At the HSE06+D3(BJ) level, NbSe2Cl2 in C2/m shows a calculated bandgap of 1.33 eV.